Calculated properties

O2 on a Ru(0001)-supported Zn monolayer at -4% strain with no preadsorbed species by r2SCAN => O2 dissociation barrier 0.12 eV, O2 dissociative adsorption energy -3.58 eV, work function before O2 arrives 4.61 eV